Simulation summary

AlVO(BO3) [P21/c]
functional: r2SCAN+U
formation energy per atom: -2.80 eV per atom

Na3TbHfO5 [C2/c]
functional: r²SCAN
ρ: 6.20 g/cm³

GdY3RuI5 [Aem2, orthorhombic]
functional: HSE06
calculated minimum direct band gap: 0.61 eV

InSbSiSe5 [Pc, monoclinic]
functional: r2SCAN+rVV10
ρ: 5.01 g/cm³
signed distance to the hull of all other phases (positive above): 17 meV atom⁻¹
atomization energy per atom: 3.45 eV per atom

Li3Mg2Ni2RuO8 [Cmm2]
functional: LDA+U
remark: with a gain too small to trust
spin-spiral twist rate from the generalised Bloch theorem: 356 ° per nm

Mo2B2O9 [P2_1/c, monoclinic]
functional: r2SCAN, harmonic
r2SCAN-calculated lowest optical vibrational frequency at Γ (minus sign for imaginary modes): 28 cm⁻¹
ω_max(Γ) (r2SCAN, no LO-TO splitting): 1483 cm⁻¹
r2SCAN minimum phonon frequency ω_min over cell-doubling modes (< 0 if imaginary): -32 cm⁻¹
phonon ω_min (r2SCAN, negative if imaginary, else 0): -32 cm⁻¹
highest r2SCAN phonon frequency: 1501 cm⁻¹

Cs3Cu5Mg3F24 [Cm, monoclinic]
functional: r2SCAN+U
ρ: 3.96 g/cm³
signed distance to the hull of all other phases (positive above): -4 meV atom⁻¹

YFe3Si2 [P6/mmm, hexagonal]
functional: r²SCAN
shear modulus of elasticity: 88 GPa
E: 218 GPa

Zn5In2O8 [P2_1/m, monoclinic]
functional: the learned potential PET-MAD, at its own relaxed structure and not DFT's
V0 (MLIP-relaxed structure): 12.46 Å3/atom
ML-potential energy of formation for structures optimised with the same potential: -1.683 eV per atom
energy relative to competing phases from a machine-learning potential at its own optimized geometries: 43 meV atom⁻¹

DyZr3N2 [Pmma, orthorhombic]
functional: r²SCAN
formation energy per atom: -1.31 eV per atom

Ta2S5 [P21/m]
functional: r2SCAN+rVV10
ρ: 6.42 g/cm³
signed distance to the hull of all other phases (positive above): 37 meV atom⁻¹
atomization energy per atom: 5.61 eV per atom
electronic DOS g(EF): 0.30 per eV per atom

ScFe4Si2(211) surface [Pnnm, orthorhombic]
functional: r²SCAN
surface energy γ: 2.12 J/m²

GdO (gadolinium monoxide) [P-3m1, trigonal]
functional: r²SCAN
ρ: 7.27 g/cm³
atomization energy per atom: 6.46 eV per atom

K6Sr2Ti3Ru4TeO24 [R-3m, rhombohedral]
functional: r²SCAN
magnetization M: 0.00 μB/atom

InNbTe3 [Pc, monoclinic]
functional: r2SCAN+rVV10
ρ: 6.61 g/cm³
signed distance to the hull of all other phases (positive above): 34 meV atom⁻¹
atomization energy per atom: 3.86 eV per atom

Li2RuNbO6(110) surface [P2/c, monoclinic]
functional: r²SCAN
VBM depth below vacuum: 5.91 eV

Sc6MnNi [Amm2]
functional: r²SCAN
atomic volume: 21.0 Å3/atom

CdTe (cadmium telluride) [Pm-3n, cubic]
functional: r2SCAN+rVV10
ρ: 4.60 g/cm³
signed distance to the hull of all other phases (positive above): 153 meV atom⁻¹
atomization energy per atom: 2.28 eV per atom
lab value: CdTe (F-43m): density = 5.85 g/cm³ (polycrystal, hot-pressed); CdTe (zincblende, F-43m): cohesive energy = 2.08 eV per atom

Sn2SiO4 [P2/c, monoclinic]
functional: PET-MAD, harmonic, on a structure that the potential relaxed and DFT didn't
lowest Γ-point optical phonon frequency from a machine-learned potential (negative if imaginary): 80 cm⁻¹
highest Γ-point phonon frequency without LO-TO splitting (machine-learning potential): 1036 cm⁻¹
lowest phonon frequency at cell-doubling wavevectors from a machine-learning potential (negative if imaginary): 45 cm⁻¹
most negative phonon frequency (MLIP, 0 if no imaginary modes): 0 cm⁻¹
upper limit of the phonon spectrum predicted by an ML potential: 1061 cm⁻¹
average vibrational frequency calculated with a machine-learned force field: 367 cm⁻¹

Y2Ni2Te3O12 [C2/m, monoclinic]
functional: r2SCAN+U
largest local moment: 1.74 μB
magnetization: 0.00 T
energy gain of the FM state over the most stable alternative spin configuration: -7 meV per magnetic atom

BeSnN2 [Pmc2_1, orthorhombic]
functional: the learned potential PET-MAD, at its own relaxed structure and not DFT's
V0 (MLIP-relaxed structure): 11.04 Å3/atom
ML-potential energy of formation for structures optimised with the same potential: -0.446 eV per atom
energy relative to competing phases from a machine-learning potential at its own optimized geometries: 66 meV atom⁻¹

V3O4 [C2/c, monoclinic]
functional: r2SCAN+U
maximal altermagnetic spin-splitting energy: 0.33 eV
mean altermagnetic band splitting: 0.046 eV
altermagnetic (AM) stabilisation energy ΔE = min(E_non-AM) − min(EAM): 2.8 meV per magnetic atom

Sn2SiO6 [P2_1, monoclinic]
functional: r2SCAN+rVV10
atomic volume: 11.7 Å3/atom

Nb2SeS2 [C2221]
functional: optB88-vdW
magnetization M: 0.00 μB/atom

CaAl2HfO6 [P2_1/m, monoclinic]
functional: r²SCAN
magnetization M: 0.00 μB/atom

SrCrCoPdP3 [C2/m, monoclinic]
functional: r²SCAN
largest local moment: 2.17 μB
magnetization: 0.00 T
magnitude of the spin polarization at the Fermi level: 0.00 %
energy gain of the FM state over the most stable alternative spin configuration: -43 meV per magnetic atom

RbNaRuO4 [P-6c2]
functional: r²SCAN
formation energy per atom: -1.42 eV per atom

MgVMo3N6 [P-6c2, hexagonal]
functional: PBEsol
atomic volume: 9.8 Å3/atom

Pb2ReTcO6 [Imma, orthorhombic]
functional: r²SCAN
ρ: 9.37 g/cm³
signed distance to the hull of all other phases (positive above): 19 meV atom⁻¹
atomization energy per atom: 5.13 eV per atom
electronic DOS g(EF): 0.16 per eV per atom

Hf4Mn2In5 [P2/m, monoclinic]
functional: r²SCAN
atomic volume: 20.6 Å3/atom

AgSnF5·H2O [Pc, monoclinic]
functional: DD-RSH-CAM with spin-orbit coupling
calculated electronic band gap: 7.58 eV

SiC2F8 [C2, monoclinic]
functional: optB86b-vdW
ρ: 2.14 g/cm³
signed distance to the hull of all other phases (positive above): 404 meV atom⁻¹